An O atom (bonded to 2 In and 2 Zn; 3.64 Å from the defect) at an O vacancy holding two H (charge +2; as one H on metal and a hydroxyl; the missing O was bonded to 3 In and 1 Zn; nearest metals Zn at 1.9 Å, In at 2.1 Å, In at 2.2 Å, In at 2.4 Å and In at 3.6 Å) in non-crystalline In–Ga–Zn oxide with [In]:[Ga]:[Zn] = 4:1:1 was studied in HSE06 on r2SCAN geometries (remark: such values missed their lab check; a learned potential made the glass), where its ¹⁷O quadrupole coupling C_Q (eQV_zz/h) equals 2.30 MHz.

An O atom (bonded to 3 Ga; 2.43 Å from the defect) at an O vacancy holding two H (charge +2; as one H on metal and a hydroxyl; the missing O was bonded to 4 Ga; nearest metals Ga at 1.8 Å, Ga at 2.1 Å, Ga at 2.2 Å, Ga at 2.4 Å and Ga at 3.3 Å) in am-Ga$_{2}$O$_{3}$ was studied in HSE06 on r2SCAN geometries (remark: such values missed their lab check; a learned potential made the glass), where its ¹⁷O quadrupole coupling C_Q (eQV_zz/h) equals 4.39 MHz.

Within HSE06 on r2SCAN geometries, an O atom (bonded to 2 In and 2 Zn; 3.90 Å from the defect) at interstitial H (charge -1; as a hydroxyl; nearest metals In at 2.6 Å, Zn at 2.6 Å, In at 2.7 Å, Zn at 2.7 Å and In at 2.8 Å) in non-crystalline In–Ga–Zn oxide with [In]:[Ga]:[Zn] = 5:1:6 (remark: such values missed their lab check; a learned potential made the glass; the structure isn't a minimum in HSE06; it may ionize in a larger cell; metals trap two of the electrons, and in HSE06 such forms are almost never as stable as charge +1) is found to have a ¹⁷O quadrupole coupling C_Q (eQV_zz/h) of -2.75 MHz.

An O atom (of a hydroxyl; neighbours Zn at 1.98 Å (which has 4 O), In at 2.16 Å (5 O), Zn at 2.33 Å (4 O); H at 1.014 Å; 1.01 Å from the defect) at an O vacancy holding two H (charge +2; as one H on metal and a hydroxyl; the missing O was bonded to 1 In and 2 Zn; nearest metals Zn at 1.9 Å, In at 2.2 Å, Zn at 2.4 Å, In at 3.1 Å and Zn at 3.6 Å) in non-crystalline In–Ga–Zn oxide with [In]:[Ga]:[Zn] = 2:1:3 was studied in LAK on r2SCAN geometries (remark: such values missed their lab check; a learned potential made the glass), where its ¹⁷O quadrupole coupling C_Q (eQV_zz/h) equals -3.94 MHz and its quadrupolar asymmetry parameter η$_{Q}$ equals 0.57.

An O atom (bonded to 1 In, 1 Ga and 1 Zn at 1.81 to 2.13 Å) in am-InGaZnO$_{4}$ (non-defective cell, melt-quench realization 4) was studied in HSE06 on r2SCAN geometries (remark: such values missed their lab check; a learned potential made the glass), where its ¹⁷O quadrupole coupling C_Q (eQV_zz/h) equals 4.20 MHz.

Within LAK on r2SCAN geometries, an O atom (neighbours Ga at 1.83 Å (which has 4 O), Zn at 2.04 Å (4 O), In at 2.13 Å (5 O), Zn at 2.32 Å (4 O); 2.01 Å from the defect) at an O vacancy (charge +2; the missing O was bonded to 1 In, 1 Ga and 2 Zn; nearest metals Zn at 1.9 Å, In at 2.4 Å, Zn at 2.8 Å, Ga at 2.8 Å and Ga at 3.6 Å) in non-crystalline In–Ga–Zn oxide with [In]:[Ga]:[Zn] = 2:1:1 (remark: such values missed their lab check; a learned potential made the glass; includes a lasting rearrangement of the glass; the sign means little, as η is near 1) is found to have a ¹⁷O quadrupole coupling C_Q (eQV_zz/h) of 2.32 MHz and a quadrupolar asymmetry parameter η$_{Q}$ of 1.

An O atom (neighbours In at 2.06 Å (which has 5 O), In at 2.08 Å (4 O), In at 2.11 Å (5 O); 2.64 Å from the defect) at interstitial H (charge -1; as H on metal; nearest metals In at 1.9 Å, In at 2.2 Å, In at 2.6 Å, In at 3.2 Å and In at 3.3 Å) in non-crystalline In–Ga–Zn oxide with [In]:[Ga]:[Zn] = 10:1:1 was studied in DFT-r2SCAN (remark: such values missed their lab check; a learned potential made the glass; usually not the lowest form at this charge), where its ¹⁷O quadrupole coupling C_Q (eQV_zz/h) equals 5.52 MHz and its quadrupolar asymmetry parameter η$_{Q}$ equals 0.73.

Within r2SCAN with semicore states, an O atom (bonded to 2 In and 1 Ga at 1.90 to 2.05 Å) in indium gallium oxide (amorphous, 3 In per 1 Ga) (non-defective cell, melt-quench realization 1) (remark: such values missed their lab check; a learned potential made the glass) is found to have a ¹⁷O quadrupole coupling C_Q (eQV_zz/h) of 5.85 MHz.

Within HSE06 on r2SCAN geometries, an O atom (bonded to 2 Ga and 2 Zn; 3.36 Å from the defect) at an O vacancy (charge +2; the missing O was bonded to 2 Ga and 2 Zn; nearest metals Zn at 1.6 Å, Zn at 2.1 Å, Ga at 2.4 Å, Ga at 2.9 Å and Zn at 3.1 Å) in gallium zinc oxide (amorphous, 1 Ga per 2 Zn) (remark: such values missed their lab check; a learned potential made the glass; includes a lasting rearrangement of the glass) is found to have a ¹⁷O quadrupole coupling C_Q (eQV_zz/h) of -2.66 MHz.

Within LAK on r2SCAN geometries, an O atom (bonded to 2 In and 2 Zn; 3.62 Å from the defect) at an O vacancy (charge +2; the missing O was bonded to 3 In and 2 Zn; nearest metals In at 2.5 Å, In at 2.5 Å, Zn at 2.5 Å, In at 2.6 Å and Zn at 2.7 Å) in amorphous In-Zn oxide (In:Zn = 1:5) (remark: such values missed their lab check; a learned potential made the glass; the sign means little, as η is near 1) is found to have a ¹⁷O quadrupole coupling C_Q (eQV_zz/h) of 2.71 MHz.

An O atom (bonded to 2 Ga and 1 Zn at 1.83 to 2.00 Å) in non-crystalline In–Ga–Zn oxide with [In]:[Ga]:[Zn] = 1:3:2 (non-defective cell, melt-quench realization 1) was studied in DFT-r2SCAN (remark: such values missed their lab check; a learned potential made the glass), where its ¹⁷O quadrupole coupling C_Q (eQV_zz/h) equals -6.31 MHz and its quadrupolar asymmetry parameter η$_{Q}$ equals 0.78.

Within HSE06 on r2SCAN geometries, an O atom (bonded to 3 In; 3.11 Å from the defect) at interstitial H (charge +1; as a hydroxyl; nearest metals In at 2.7 Å, In at 2.8 Å, In at 3.1 Å, In at 3.2 Å and In at 3.2 Å) in am-In$_{2}$O$_{3}$ (remark: such values missed their lab check; a learned potential made the glass; includes a lasting rearrangement of the glass) is found to have a ¹⁷O quadrupole coupling C_Q (eQV_zz/h) of 4.52 MHz.

An O atom (bonded to 2 In, 1 Ga and 1 Zn; 3.33 Å from the defect) at an O vacancy (charge +2; the missing O was bonded to 1 In, 1 Ga and 2 Zn; nearest metals Zn at 2.6 Å, Zn at 2.9 Å, Ga at 3.1 Å, In at 3.1 Å and In at 3.4 Å) in non-crystalline In–Ga–Zn oxide with [In]:[Ga]:[Zn] = 3:1:2 was studied in LAK on r2SCAN geometries (remark: such values missed their lab check; a learned potential made the glass; includes a lasting rearrangement of the glass), where its ¹⁷O quadrupole coupling C_Q (eQV_zz/h) equals -2.22 MHz.

An O atom (bonded to 4 In; 2.46 Å from the defect) at an O vacancy holding one H (charge -1; as H on metal; the missing O was bonded to 3 In and 1 Zn; nearest metals Zn at 1.8 Å, In at 1.8 Å, In at 2.2 Å, Zn at 2.9 Å and In at 3.2 Å) in indium zinc oxide (amorphous, 2 In per 1 Zn) was studied in LAK on r2SCAN geometries (remark: such values missed their lab check; a learned potential made the glass; it may ionize in a larger cell; metals trap two of the electrons, and in HSE06 such forms are almost never as stable as charge +1), where its ¹⁷O quadrupole coupling C_Q (eQV_zz/h) equals 2.67 MHz.

Within DFT-r2SCAN, an O atom (bonded to 2 In and 1 Ga; to 2 In and 2 Ga without the defect; 2.33 Å from the defect) at an O vacancy holding one H (charge +1; as H on metal; the missing O was bonded to 1 In and 2 Ga; nearest metals Ga at 1.9 Å, Ga at 2.0 Å, In at 2.3 Å, In at 3.3 Å and Ga at 3.5 Å) in indium gallium oxide (amorphous, 1 In per 2 Ga) (remark: such values missed their lab check; a learned potential made the glass) is found to have a ¹⁷O quadrupole coupling C_Q (eQV_zz/h) of 5.62 MHz and a quadrupolar asymmetry parameter η$_{Q}$ of 0.19.

An O atom (bonded to 2 In and 2 Zn at 1.98 to 2.27 Å) in non-crystalline In–Ga–Zn oxide with [In]:[Ga]:[Zn] = 4:2:3 (non-defective cell, melt-quench realization 6) was studied in HSE06 on r2SCAN geometries (remark: such values missed their lab check; a learned potential made the glass), where its ¹⁷O quadrupole coupling C_Q (eQV_zz/h) equals -2.72 MHz.

Within HSE06 on r2SCAN geometries, an O atom (bonded to 2 In, 1 Ga and 1 Zn; 3.39 Å from the defect) at an O vacancy holding one H (charge -1; as H on metal; the missing O was bonded to 1 In, 1 Ga and 2 Zn; nearest metals Ga at 1.5 Å, In at 1.9 Å, Zn at 2.2 Å, In at 3.0 Å and In at 3.6 Å) in non-crystalline In–Ga–Zn oxide with [In]:[Ga]:[Zn] = 2:1:2 (remark: such values missed their lab check; a learned potential made the glass; metals trap two of the electrons, and in HSE06 such forms are almost never as stable as charge +1) is found to have a ¹⁷O quadrupole coupling C_Q (eQV_zz/h) of -1.75 MHz.

An O atom (bonded to 1 In, 1 Ga and 2 Zn; to 1 In, 1 Ga and 1 Zn without the defect; 2.71 Å from the defect) at an O vacancy holding one H (charge -1; as H on metal; the missing O was bonded to 1 In, 1 Ga and 2 Zn; nearest metals Ga at 1.9 Å, Zn at 2.0 Å, Zn at 2.3 Å, In at 2.9 Å and Zn at 3.5 Å) in amorphous In-Ga-Zn oxide (In:Ga:Zn = 1:3:6) was studied in LAK on r2SCAN geometries (remark: such values missed their lab check; a learned potential made the glass; it may ionize in a larger cell; metals trap two of the electrons, and in HSE06 such forms are almost never as stable as charge +1), where its ¹⁷O quadrupole coupling C_Q (eQV_zz/h) equals 4.13 MHz.

An O atom (bonded to 1 Ga and 2 Zn; 2.16 Å from the defect) at interstitial H (charge +1; as a hydroxyl; nearest metals Zn at 2.4 Å, Zn at 2.5 Å, Zn at 2.5 Å, Zn at 2.6 Å and Zn at 2.6 Å) in amorphous Ga-Zn oxide (Ga:Zn = 1:5) was studied in DFT-r2SCAN (remark: such values missed their lab check; a learned potential made the glass), where its ¹⁷O quadrupole coupling C_Q (eQV_zz/h) equals 5.19 MHz and its quadrupolar asymmetry parameter η$_{Q}$ equals 0.25.

Within DFT-r2SCAN, an O atom (bonded to 1 Ga and 3 Zn at 1.87 to 2.18 Å) in non-crystalline In–Ga–Zn oxide with [In]:[Ga]:[Zn] = 1:1:2 (non-defective cell, melt-quench realization 4) (remark: such values missed their lab check; a learned potential made the glass; the sign means little, as η is near 1) is found to have a ¹⁷O quadrupole coupling C_Q (eQV_zz/h) of 3.58 MHz and a quadrupolar asymmetry parameter η$_{Q}$ of 1.

Within LAK on r2SCAN geometries, an O atom (bonded to 3 In; to 3 In and 1 Ga without the defect; 3.04 Å from the defect) at an O vacancy holding one H (charge -1; as H on metal; the missing O was bonded to 4 In; nearest metals In at 2.1 Å, In at 2.3 Å, In at 2.3 Å, In at 2.6 Å and Ga at 3.1 Å) in amorphous In-Ga oxide (In:Ga = 1:1) (remark: such values missed their lab check; a learned potential made the glass; it may ionize in a larger cell; metals trap two of the electrons, and in HSE06 such forms are almost never as stable as charge +1) is found to have a ¹⁷O quadrupole coupling C_Q (eQV_zz/h) of 3.71 MHz.

Within LAK on r2SCAN geometries, an O atom (bonded to 2 Ga and 1 Zn; 3.10 Å from the defect) at an O vacancy holding one H (charge -1; as H on metal; the missing O was bonded to 1 In and 2 Ga; nearest metals Ga at 1.9 Å, In at 2.5 Å, Ga at 2.7 Å, In at 3.0 Å and In at 3.6 Å) in amorphous In-Ga-Zn oxide (In:Ga:Zn = 1:2:1) (remark: such values missed their lab check; a learned potential made the glass; metals trap two of the electrons, and in HSE06 such forms are almost never as stable as charge +1; includes a lasting rearrangement of the glass) is found to have a ¹⁷O quadrupole coupling C_Q (eQV_zz/h) of 5.04 MHz.

Within LAK on r2SCAN geometries, an O atom (of a hydroxyl; neighbours Ga at 1.94 Å (which has 5 O), In at 2.09 Å (5 O); H at 0.987 Å; 0.99 Å from the defect) at interstitial H (charge +1; as a hydroxyl; nearest metals Ga at 2.4 Å, Ga at 2.6 Å, In at 2.6 Å, Ga at 2.8 Å and Ga at 2.9 Å) in non-crystalline In–Ga–Zn oxide with [In]:[Ga]:[Zn] = 1:4:1 (remark: such values missed their lab check; a learned potential made the glass; includes a lasting rearrangement of the glass) is found to have a ¹⁷O quadrupole coupling C_Q (eQV_zz/h) of 6.39 MHz and a quadrupolar asymmetry parameter η$_{Q}$ of 0.41.

An O atom (bonded to 4 Ga; to 3 Ga without the defect; 2.92 Å from the defect) at an O vacancy (charge 0; the missing O was bonded to 3 Ga; nearest metals Ga at 1.4 Å, Ga at 1.5 Å, Ga at 2.1 Å, Ga at 3.2 Å and Ga at 3.3 Å) in amorphous Ga-Zn oxide (Ga:Zn = 5:1) was studied in LAK on r2SCAN geometries (remark: such values missed their lab check; a learned potential made the glass), where its ¹⁷O quadrupole coupling C_Q (eQV_zz/h) equals 3.32 MHz.

Within LAK on r2SCAN geometries, an O atom (neighbours Ga at 1.85 Å (which has 4 O), Ga at 1.90 Å (3 O), Ga at 1.90 Å (4 O); 2.47 Å from the defect) at an O vacancy holding one H (charge +1; as H on metal; the missing O was bonded to 3 Ga; nearest metals Ga at 1.8 Å, Ga at 2.0 Å, Ga at 2.3 Å, Ga at 3.3 Å and Zn at 3.4 Å) in gallium zinc oxide (amorphous, 2 Ga per 1 Zn) (remark: such values missed their lab check; a learned potential made the glass) is found to have a ¹⁷O quadrupole coupling C_Q (eQV_zz/h) of 5.33 MHz and a quadrupolar asymmetry parameter η$_{Q}$ of 0.12.

Within HSE06 on r2SCAN geometries, an O atom (bonded to 3 In and 1 Zn; 3.49 Å from the defect) at an O vacancy (charge 0; the missing O was bonded to 3 In and 1 Zn; nearest metals In at 2.0 Å, In at 2.4 Å, Zn at 2.6 Å, In at 2.8 Å and Zn at 3.4 Å) in amorphous In-Zn oxide (In:Zn = 1:1) (remark: such values missed their lab check; a learned potential made the glass) is found to have a ¹⁷O quadrupole coupling C_Q (eQV_zz/h) of -3.01 MHz.

Within r2SCAN with semicore states, an O atom (bonded to 5 In at 2.23 to 2.39 Å) in indium gallium oxide (amorphous, 2 In per 1 Ga) (non-defective cell, melt-quench realization 2) (remark: such values missed their lab check; a learned potential made the glass) is found to have a ¹⁷O quadrupole coupling C_Q (eQV_zz/h) of -2.27 MHz.

Within LAK on r2SCAN geometries, an O atom (bonded to 3 In and 1 Ga at 1.94 to 2.43 Å) in non-crystalline In–Ga–Zn oxide with [In]:[Ga]:[Zn] = 2:2:1 (non-defective cell, melt-quench realization 1) (remark: such values missed their lab check; a learned potential made the glass) is found to have a ¹⁷O quadrupole coupling C_Q (eQV_zz/h) of 3.03 MHz.

An O atom (bonded to 2 In and 1 Zn; to 3 In and 1 Zn without the defect; 3.02 Å from the defect) at an O vacancy holding one H (charge -1; as H on metal; the missing O was bonded to 3 In and 1 Ga; nearest metals Ga at 1.7 Å, In at 2.4 Å, In at 2.6 Å, In at 2.9 Å and In at 3.4 Å) in amorphous In-Ga-Zn oxide (In:Ga:Zn = 3:1:1) was studied in HSE06 on r2SCAN geometries (remark: such values missed their lab check; a learned potential made the glass; it may ionize in a larger cell; metals trap two of the electrons, and in HSE06 such forms are almost never as stable as charge +1; includes a lasting rearrangement of the glass), where its ¹⁷O quadrupole coupling C_Q (eQV_zz/h) equals 6.06 MHz.